Calculated properties

Compound, Space group, Functional, Calculated minimum direct band gap [eV]
orthorhombic scandium gallium nitride Sc4Ga3N7, "Immm, no. 71", HISS, 2.975